Au diffusion along the coincidence interface of Cu(111) with Si-terminated 3C-SiC(111), commensurate 13:9 interface supercell, rotated 13.9°, SiC strained -1.4%/-1.4%; DFT (r2SCAN) (remark: this method missed its lab check; an idealized interface); migration barrier of the pair of substitutional Au and a vacancy on Cu sites (along [-101]) 0.91 eV; migration barrier of the pair of substitutional Au and a vacancy on Cu sites (along [1-21]) 0.91 eV